Computed values

Al/Co-terminated CoAl(110) with adsorbed Al(CH₂CHCH₂)(CH₃)₂ was studied in rev-vdW-DF2 (remark: a bond is so stretched that an adsorbate may be little more than its pieces; some starts fell apart, so it may be short-lived), where its shortest Al-Co distance (adsorbate Al, surface Co) equals 2.39 Å, its shortest bond from adsorbate Al to surface Al equals 2.97 Å, its shortest C-Co distance (adsorbate C, surface Co) equals 2.06 Å, its r_max(C–C), adsorbate-internal bonds equals 1.48 Å and its maximum Al–C bond distance in the adsorbate equals 2.00 Å.